Compound	Space group	Case	Method	Remark	Result	measured
ordered Ti5Ta0.5Nb0.5	C2/m	-	DFT-PBEsol	doubtful: it relaxed to a cell whose proportions differ from the given one's by over 8%	N(E) within ~0.4 eV of E_F 1.543 states/eV per atom; Voigt–Reuss–Hill shear modulus 22.63 GPa; Young's modulus E in the Hill approximation 64.11 GPa; highest phonon frequency at q = 0 for the cell used in the calculation 256.9 cm⁻¹; enthalpy of mixing ΔH_mix from the Cmmm end members Ti5Ta and Ti5Nb 0.246 meV/atom; Poisson's ratio (Voigt–Reuss–Hill average) 0.416	-
ordered Ga0.4Al0.6As0.6Sb0.4	I-4m2	-	DFT-PBEsol	without LO-TO splitting	highest phonon wavenumber at q = 0 (without LO–TO splitting) 362 cm⁻¹	-
Ti2NbCo	P4/mmm	(110) surface, 6.4 Å film	DFT-r2SCAN	-	N(E) within ~0.2 eV of E_F 1.108 states/eV per atom	-
GeO6Si2	C222	-	DFT-PBEsol	-	volume 14.7 Å^3/atom	-
PdSiZr	Pnma	titanium at the zirconium position (TiZr), 1 of 8 replaced	DFT (LDA)	doubtful: it includes the strain energy of another functional's geometry	substitution energy E_sub 0.63 eV	-
ordered ZnSe0.5Te0.5	P3m1	neutral vacant zinc site (VZn) (site 4 of 8), supercell size: 48 atoms	DFT-HSE06	doubtful: a hybrid seldom loses a moment, so this one has probably kept a false state from its start	computed maximum gap around the Fermi energy 1.774 eV; computed E_LUMO − E_HOMO 0.000 eV; M_tot per cell 0.001 μB; largest atomic spin magnetic moment 0.057 μB	undoped ZnSe0.5Te0.5 (alloy, F-43m): band gap = 2.12 eV
2H-WS2	P63/mmc	Ge substituting for S, 1 in 16	rev-vdW-DF2	doubtful: it includes the strain energy of another functional's geometry	substitution energy E_sub 3.60 eV	-
Pd5S2(0 0 1) slab	C2/c	film 8.0 angstroms in thickness	DFT-r2SCAN	-	N(E) within ~0.2 eV of E_F 0.489 states/eV per atom	-